| Compound | System | Functional | Remark | Alloy formation energy referenced to the corresponding TiSnS<sub>4</sub> and ZrSnS<sub>4</sub> sheets [meV per atom] |
|---|---|---|---|---|
| ZrTiSn2S8 | sheet | DFT-PBEsol | doubtful: it includes the strain energy of another functional's geometry | 3.244 |